Task: estimate the r²SCAN result for the (100) facet of Pd₄Ca₄Si₃ (space group No. 15) (outermost layer Ca, subsurface Pd).
Answer: E_vac − E_F 2.84 eV

Task: estimate the r²SCAN result for the (11-21) surface of TmIrSn (space group P-62m) (ending in 2 Ir over 2 Tm).
Answer: E_vac − E_F 3.98 eV

Task: estimate the r²SCAN result for the (001) facet of L10 AuCu (outermost layer half a plane of Au, subsurface Cu).
Answer: E_vac − E_F 4.80 eV

Task: estimate the r²SCAN result for the (0001) facet of TaHf₄C₅ (space group No. 166) (outermost layer Hf, subsurface C, Hf, C, Hf, C and Hf).
Answer: E_vac − E_F 4.83 eV

Q: What does r2SCAN+rVV10 give for the (101) facet of BiSr₂ (space group No. 139) (outermost layer Sr, subsurface Sr and Bi)?
A: The E_vac − E_F is 2.31 eV.

Q: What does r²SCAN give for the (0001) facet of Co₁₁Y₃B₄ (space group No. 191) (outermost layer YCo₂, subsurface 3 Co)?
A: The E_vac − E_F is 3.86 eV.

Q: What does r²SCAN give for the (010) facet of Cu₅Ba₁₀O₁₇ (space group No. 2) (outermost layer Cu, subsurface BaO)?
A: The E_vac − E_F is 3.61 eV.

Task: estimate the r²SCAN result for the (110) facet of FeMn₂B₂ (space group No. 127) (outermost layer half a plane of B, subsurface Mn₂B₂).
Answer: E_vac − E_F 5.14 eV